Computed values

Crystal, Space group, Theory, Result
Co3CuZr4, Pmm2, r2SCAN, per-atom electron population of the occupied Zr(4d) states 3.2; barycentre of the filled part of the Zr 4d band referenced to the Fermi energy -2.08 eV; per-atom electron population of the occupied Co(3d) states 7.9; barycentre of the filled part of the Co 3d band referenced to the Fermi energy -1.93 eV; per-atom electron population of the occupied Cu(3d) states 9.6; barycentre of the filled part of the Cu 3d band referenced to the Fermi energy -3.74 eV
Cs2RbInP2, Ibam, r2SCAN+rVV10, per-atom electron population of the occupied Cs(5p) states 5.9; centre of gravity of the occupied Cs 5p states with respect to the top of the valence band -9.61 eV; per-atom electron population of the occupied Rb(4p) states 6.0; centre of gravity of the occupied Rb 4p states with respect to the top of the valence band -12.01 eV; per-atom electron population of the occupied In(5s) states 1.1; centre of gravity of the occupied In 5s states with respect to the top of the valence band -5.32 eV
AuPd8Sb2, C2/m, r2SCAN, per-atom electron population of the occupied Sb(5p) states 3.1; barycentre of the filled part of the Sb 5p band referenced to the Fermi energy -4.67 eV
As4HfNiPd3Zr2, Pm, r2SCAN, per-atom electron population of the occupied Hf(5d) states 2.9; barycentre of the filled part of the Hf 5d band referenced to the Fermi energy -3.21 eV; per-atom electron population of the occupied Zr(4d) states 3.1; barycentre of the filled part of the Zr 4d band referenced to the Fermi energy -2.98 eV; per-atom electron population of the occupied Ni(3d) states 8.9; barycentre of the filled part of the Ni 3d band referenced to the Fermi energy -2.05 eV
C8H10BaN4O8, P-1, r2SCAN+rVV10, per-atom electron population of the occupied N(2p) states 3.9; centre of gravity of the occupied N 2p states with respect to the top of the valence band -6.43 eV; per-atom electron population of the occupied H(1s) states 0.5; centre of gravity of the occupied H 1s states with respect to the top of the valence band -7.34 eV
Cd3Cl3P, P-3m1, r2SCAN+rVV10, per-atom electron population of the occupied Cd(4d) states 10; centre of gravity of the occupied Cd 4d states with respect to the top of the valence band -7.29 eV; per-atom electron population of the occupied P(3p) states 4.5; centre of gravity of the occupied P 3p states with respect to the top of the valence band -0.80 eV; per-atom electron population of the occupied Cl(3p) states 5.7; centre of gravity of the occupied Cl 3p states with respect to the top of the valence band -2.59 eV
Th2Zn17-type Fe17N3Y2, -, r2SCAN, per-atom electron population of the occupied Y(4d) states 2.1; barycentre of the filled part of the Y 4d band referenced to the Fermi energy -2.65 eV; per-atom electron population of the occupied Fe(3d) states 6.7; barycentre of the filled part of the Fe 3d band referenced to the Fermi energy -2.69 eV; per-atom electron population of the occupied N(2p) states 4.3; barycentre of the filled part of the N 2p band referenced to the Fermi energy -5.56 eV
Ca2Ge6Sr, P6/mmm, r2SCAN, per-atom electron population of the occupied Ge(4s) states 1.5; barycentre of the filled part of the Ge 4s band referenced to the Fermi energy -8.50 eV; per-atom electron population of the occupied Ge(4p) states 3.1; barycentre of the filled part of the Ge 4p band referenced to the Fermi energy -3.13 eV
Y3GeO7, C2221, r2SCAN, per-atom electron population of the occupied Y(4d) states 1.1; centre of gravity of the occupied Y 4d states with respect to the top of the valence band -2.36 eV; per-atom electron population of the occupied Ge(4s) states 0.6; centre of gravity of the occupied Ge 4s states with respect to the top of the valence band -7.07 eV; per-atom electron population of the occupied Ge(4p) states 0.9; centre of gravity of the occupied Ge 4p states with respect to the top of the valence band -4.14 eV
InOY4Zn, Cmcm, r2SCAN, per-atom electron population of the occupied Y(4d) states 2.0; barycentre of the filled part of the Y 4d band referenced to the Fermi energy -1.72 eV; per-atom electron population of the occupied Zn(3d) states 9.9; barycentre of the filled part of the Zn 3d band referenced to the Fermi energy -6.85 eV; per-atom electron population of the occupied In(5s) states 1.2; barycentre of the filled part of the In 5s band referenced to the Fermi energy -5.64 eV
Cs3LaPu2Se6, C2/m, r2SCAN+rVV10, per-atom electron population of the occupied Cs(5p) states 6.0; centre of gravity of the occupied Cs 5p states with respect to the top of the valence band -9.01 eV; per-atom electron population of the occupied La(5d) states 1.7; per-atom electron population of the occupied La(4f) states 0.2; centre of gravity of the occupied La 4f states with respect to the top of the valence band -1.66 eV; per-atom electron population of the occupied Pu(6d) states 2.0
Nb2RuSi2, C2/m, r2SCAN, per-atom electron population of the occupied Nb(4d) states 4.3; barycentre of the filled part of the Nb 4d band referenced to the Fermi energy -2.53 eV; per-atom electron population of the occupied Ru(4d) states 7.5; barycentre of the filled part of the Ru 4d band referenced to the Fermi energy -3.08 eV; per-atom electron population of the occupied Si(3p) states 2.8; barycentre of the filled part of the Si 3p band referenced to the Fermi energy -4.08 eV